| compound | symmetry | case | functional | result | measured |
|---|---|---|---|---|---|
| AlCo2Si2 | P-3m1, #164 | - | r²SCAN | volume 12 Å3/atom | - |
| LiCaYPd2 | Pnma | - | r²SCAN | 300 K resistivity of 8-nm-wide square nanowires calculated with the r²SCAN functional 59.0 μΩ-cm | - |
| ordered Mg0.5Cd0.5I2 | R-3m, #166 | - | HSE06+D3 | E_form -0.9 eV/atom | - |
| AlLaZn10 | I41/amd, #141 | - | r²SCAN with the coupling to phonons | r2SCAN Sommerfeld coefficient 12.70 mJ/(mol K²) | - |
| MnO4Pd | P2/c, #13 | - | HSE06, on the structure from r²SCAN+U, of the electrons alone, at long wavelengths | refractive index from the HSE06 hybrid functional 3.103; HSE06 birefringence 0.197 | - |
| B2BiHf2 | P-6m2, #187 | - | r²SCAN | E_form -0.6 eV/atom | - |
| Ba4GaSb9Sr7 | Iba2, #45 | temperature: 300 | Boltzmann equation in PET-MAD, on a structure that the potential relaxed and DFT didn't | coherence (tunnelling) conductivity normalised to total κ_L at 300 K (BTE, MLIP force constants) 57.98 %; 4ph share of the total scattering rate of heat-carrying phonons at 300 K (phonon BTE with an ML potential) 16.8 %; Λ_50 at 300 K (phonon BTE, MLIP) 10.1 nm; BTE-calculated a-axis lattice thermal conductivity κ_L at T = 300 K using a machine learning potential (MLP) 0.38 W m-1 K-1; lattice thermal conductivity along the b axis at 300 K from the Boltzmann transport equation with a machine-learning potential 0.32 W m-1 K-1; κ_L,c(300 K) from MLIP + phonon BTE 0.38 W m-1 K-1 | - |
| CaNd3Sc4Te8 | P-3m1 | (10-11) surface | r²SCAN | surface energy σ 0.7 J m⁻² | - |
| hexagonal WC | P-6m2 | (20-21) surface | GGA-PBEsol | surface energy σ 4.1 J m⁻² | WC (P-6m2): mean surface energy = 2.8 J/m² |
| ordered Ta0.5Nb0.5N | P63/mmc, #194 | - | r²SCAN | calculated density 11.64 g/cm³; decomposition energy ΔE_d (compound minus competing phases) 19 meV/atom; cohesive energy E_c 7.33 eV/atom; DOS(E_F) 0.11 per eV per atom | - |
| LaMg11Zn | C2/m | - | r²SCAN | calculated density 2.60 g/cm³; decomposition energy ΔE_d (compound minus competing phases) 2 meV/atom; cohesive energy E_c 1.96 eV/atom; DOS(E_F) 0.36 per eV per atom | - |
| In4BiTe2 | I41/amd | (312) surface | r²SCAN+rVV10 | surface energy σ 0.4 J m⁻² | - |